First-principles data

| Crystal | System | Method | Remark | Elastic tensor component C<sub>11</sub> [GPa] | Elastic tensor component C<sub>12</sub> [GPa] | Elastic tensor component C<sub>13</sub> [GPa] | Elastic tensor component C<sub>33</sub> [GPa] | Elastic tensor component C<sub>44</sub> [GPa] |
|---|---|---|---|---|---|---|---|---|
| wurtzite AlN co-doped with B (8.33% of cation sites) and Y (8.33% of cation sites) | stress-free, one quasi-random Al40B4Y4N48 cell, single domain | hybrid DFT (HSE06) | not checked against measurements | 335 | 130 | 121 | 325 | 104 |